First-principles data

Compound	Space group	Method	Surface energy [J/m2]
intermetallic Sc₃Tc(202̄1) surface	P6₃/mmc, #194	r2SCAN meta-GGA	1.16